{"compound": "Hf3SeS5", "system": "sheet", "method": "PET-MAD-S 1.6 (machine-learned potential)", "mean in-plane stiffness (2D Young's modulus) [N/m]": 69.82}
{"compound": "SnSeS", "system": "isolated sheet", "method": "PBE", "mean in-plane stiffness (2D Young's modulus) [N/m]": 60.78}
{"compound": "ordered MoSe₀.₇₅S₀.₂₅Te", "system": "isolated sheet", "method": "PET-OMat-S (machine-learned potential)", "mean in-plane stiffness (2D Young's modulus) [N/m]": 82.03}
{"compound": "GeC", "system": "isolated sheet", "method": "PBE", "mean in-plane stiffness (2D Young's modulus) [N/m]": 141.6}
{"compound": "AlN", "system": "isolated sheet", "method": "r²SCAN", "mean in-plane stiffness (2D Young's modulus) [N/m]": 122.7}
{"compound": "ordered Sn₀.₂₅Ge₀.₇₅C", "system": "isolated sheet", "method": "PET-OMat-S (machine-learned potential)", "mean in-plane stiffness (2D Young's modulus) [N/m]": 128.7}
{"compound": "BN", "system": "isolated sheet", "method": "PET-OMat-S (machine-learned potential)", "mean in-plane stiffness (2D Young's modulus) [N/m]": 271.6}
{"compound": "Mo₃Se₅S", "system": "isolated sheet", "method": "PBE", "mean in-plane stiffness (2D Young's modulus) [N/m]": 106.6}
{"compound": "AlBP₂", "system": "isolated sheet", "method": "PBE+D3", "mean in-plane stiffness (2D Young's modulus) [N/m]": 82.85}
{"compound": "SiC", "system": "isolated sheet", "method": "GFN1-xTB (tight binding)", "mean in-plane stiffness (2D Young's modulus) [N/m]": 124.5}
{"compound": "BiI₃", "system": "isolated sheet", "method": "PET-OMat-S+D3(BJ) (machine-learned potential)", "mean in-plane stiffness (2D Young's modulus) [N/m]": 12.12}
{"compound": "Mo3SeS5", "system": "sheet", "method": "GFN1-xTB (tight binding)", "mean in-plane stiffness (2D Young's modulus) [N/m]": 78.22}
{"compound": "AlBN₂", "system": "isolated sheet", "method": "PBE+D3(BJ)", "mean in-plane stiffness (2D Young's modulus) [N/m]": 149.9}
{"compound": "SnSi3S4Se4", "system": "sheet", "method": "PET-MAD-S 1.6+D3(BJ) (machine-learned potential)", "mean in-plane stiffness (2D Young's modulus) [N/m]": 79.70}
{"compound": "SrFI", "system": "sheet", "method": "MACE-MPA-0 (machine-learned potential)", "mean in-plane stiffness (2D Young's modulus) [N/m]": 43.46}
{"compound": "BP", "system": "isolated sheet", "method": "PBE", "mean in-plane stiffness (2D Young's modulus) [N/m]": 135.6}
{"compound": "PbI₂", "system": "isolated sheet", "method": "r²SCAN", "mean in-plane stiffness (2D Young's modulus) [N/m]": 14.63}
{"compound": "ordered PbSnSe₁.₅S₀.₅", "system": "isolated sheet", "method": "PBEsol", "mean in-plane stiffness (2D Young's modulus) [N/m]": 52.31}
{"compound": "Si₇C", "system": "isolated sheet", "method": "PET-OMAD-S (machine-learned potential)", "mean in-plane stiffness (2D Young's modulus) [N/m]": 76.05}
{"compound": "C", "system": "isolated sheet", "method": "PBEsol", "remark": "doubtful: the k-mesh, or the interpolation on it, may be too coarse", "mean in-plane stiffness (2D Young's modulus) [N/m]": 199.9}
{"compound": "ScSbTe₃", "system": "isolated sheet", "method": "PBEsol", "mean in-plane stiffness (2D Young's modulus) [N/m]": 57.60}
{"compound": "ordered AlTe₀.₅Se₀.₅", "system": "isolated sheet", "method": "r²SCAN", "mean in-plane stiffness (2D Young's modulus) [N/m]": 68.19}
{"compound": "WTe2", "system": "sheet", "method": "r²SCAN", "mean in-plane stiffness (2D Young's modulus) [N/m]": 91.29}
{"compound": "ordered Sn₀.₅Ge₀.₅C", "system": "isolated sheet", "method": "PBE", "mean in-plane stiffness (2D Young's modulus) [N/m]": 116.1}